Calculated properties

| Crystal | System | Method | Remark | Log10 of the reaction probability per collision from the gas (300 °C, if the layer doesn't block it) |
|---|---|---|---|---|
| Ru(dmbd)(CO)3* → Ru(CO)3* + dmbd* on Ru(0001) at 3.8 CO per nm² precoverage | 1.59 nm² cell, dmbd: 2,3-dimethylbutadiene | harmonic transition-state theory on optB88-vdW//rev-vdW-DF2 | the same calculation in rev-vdW-DF2 missed its lab check on clean surfaces' barriers; the barrier may be far too high, as the top wasn't joined to the reactant; no saddle, as the path falls straight to the products; may be too fast, as any rise to the separated fragments isn't counted | 0.0 |
| surface reaction MoI4_ads → MoI3_ads + I_ads on Mo(110) with 7.1 × 10¹⁴ cm⁻² of preadsorbed CH3 | slab area 1.12 × 10⁻¹⁴ cm² per cell | harmonic transition-state theory on optB88-vdW//rev-vdW-DF2 | the same calculation in rev-vdW-DF2 missed its lab check on clean surfaces' barriers; the layer rearranges into a higher form than its reference, and a lower one may exist; may be too fast, as any rise to the separated fragments isn't counted | -4.2 |
| reaction Si2H6* → 2 SiH3* on Rh(111) precovered with 2.5 Me-amd per nm² | 1.57 nm² cell, Me-amd: N,N'-dimethylacetamidinate | harmonic transition-state theory on RPBE//rev-vdW-DF2 | the path may rise further; only an estimate, as no saddle converged; further bonds break past the saddle | -7.5 |
| reaction Ir(C2H4)2(acac)* → Ir(C2H4)(acac)* + C2H4* on Ir(111) precovered with 5.6 NH per nm² | 1.61 nm² cell, acac: acetylacetonate | harmonic transition-state theory on optB88-vdW//rev-vdW-DF2 | the same calculation in rev-vdW-DF2 missed its lab check on clean surfaces' barriers; the layer has a lower arrangement that the search missed; the layer rearranges into a higher form than its reference, and a lower one may exist; the search may have missed a lower arrangement of the layer; any barrier to entering the layer is left out; may be too fast, as any rise to the separated fragments isn't counted | -2.2 |